carbon incorporated interstitially at the asymmetric Σ75 (3 -4 0)/(2 -11 10) interface between CsCl-type RuAl grains misoriented by 52.2°, site ranked 1 of 125 from the most stable by a learned potential, 0.75 solute atoms per nm²; r²SCAN (remark: not checked against measurements); segregation energy from its most stable site in bulk RuAl (negative if bound) -1.49 eV